First-principles data

hydroxylated monoclinic ZrO2 (-111) surface with a bridging OH density of 4.5 nm⁻², tetrakis(dimethylamido)zirconium adsorbed on a full inhibitor layer of (dimethylamino)trimethylsilane (bound by SiMe3(NMe2) + H* → SiC3H9* + C2H7N; 3.0 per nm²), supercell area of 1.33 nm² by r2SCAN+rVV10 → nearest-neighbor distance from the molecule's Zr to inhibitor H 3.30 Å, precursor Zr height relative to the top of the undisturbed layer (highest heavy atom) 3.1 Å, total Bader charge of the adsorbed molecule 0.02 e
clean W(110) surface, tetrakis(dimethylamido)zirconium adsorbed on a full inhibitor layer of (dimethylamino)trimethylsilane (bound by SiMe3(NMe2) → SiC5H14N* + ½ H2; 2.0 per nm²), supercell area of 1.48 nm² by r2SCAN+rVV10 → nearest-neighbor distance from the molecule's Zr to inhibitor H 3.25 Å, precursor Zr height relative to the top of the undisturbed layer (highest heavy atom) 2.4 Å, total Bader charge of the adsorbed molecule 0.00 e